{"compound": "1,2,4-triazole adsorbed on hydroxylated monoclinic ZrO2(-111), with 4.5 bridging OH per nm²", "system": "coverage 0.75 per nm², intact", "method": "r2SCAN+rVV10", "shortest N_ads–Zr_surf bond distance [Å]": 2.42, "N-H(ads)···O hydrogen bond length (shortest, H···O) [Å]": 1.78, "largest Δr(N–H) upon adsorption [Å]": 0.032, "largest Δr(C–N) upon adsorption [Å]": -0.013, "largest Δr(C–H) upon adsorption [Å]": 0.000}